Task: estimate the DFT (PBEsol) result for the (001) surface of rock-salt CZr (4.7 Å slab) (remark: doubtful: it includes the strain energy of another functional's geometry).
Answer: specific surface energy 1.88 J m-2
As measured, CZr (Fm-3m) has a mean surface energy of 0.9 J/m².

Q: What does DFT (PBE) give for the (11-20) surface of BrCl2ISr2 (space group R3m) (4.8 Å slab)?
A: The specific surface energy is 0.16 J m-2.

Q: What does DFT (PBE) give for a (10-10) film of N3Nb2Ta (~7 Å thick ({11-20} of the parent hexagonal lattice), outermost N replaced by P)?
A: The mean nearest-neighbour distance is 2.265 Å, the distance between the outermost atomic planes is 7.218 Å and the shortest interatomic distance between a substituted site and the remainder of the film is 2.496 Å.

Task: estimate the PBE0@PBE result for a sheet of BiSbSe2Te.
Answer: electron affinity (EA) 4.39 eV